{"formula": "amorphous HfO2 with 6.7 OH per nm²", "case": "reaction OH* + Hhfac → hfac* + H2O (Hhfac = hexafluoroacetylacetone (enol)), 1.19 nm² cell, gas at 10 Pa", "xc": "transition-state theory on HSE06-D3(BJ)//r2SCAN+rVV10", "remark": "r2SCAN+rVV10 missed its lab check on sticking probabilities; one patch of a glass that a learned potential made; other bonds change too; with estimated vibrations", "log10 of the net rate per site in s⁻¹ at 150 °C, ignoring competing reactions": 4.2, "log10 of the net rate per site in s⁻¹ at 250 °C, ignoring competing reactions": 4.0, "log10 of the net rate per site in s⁻¹ at 350 °C, ignoring competing reactions": 2.7, "log10 of the net rate per site in s⁻¹ at 450 °C, ignoring competing reactions": 2.4}